Simulation summary

compound; symmetry; system; method; remark; result
ZnCdGa4O8; F-43m; -; DFT-PBE; -; electron effective mass 0.20 m_e
hexagonal CdIn2SnO6; P-6m2; -; SevenNet-l3i5 (machine-learned potential); -; lowest optical phonon at the zone centre (negative if imaginary) -131.2 cm⁻¹
hexagonal NiCoSn2; P6/mmm; -; DFT-PBEsol; -; "density 8.881 g/cm³; mean distance to the nearest neighbour 2.583 Å; lattice constant a 5.220 Å; lattice constant c 8.441 Å; mean distance from the Ni site to its 10 nearest neighbours 2.615 Å"
MgPbSSe; R3m; -2.4% biaxial strain in the (11-20) plane, other dimensions held; DFT-PBE; doubtful; static dielectric constant 36.6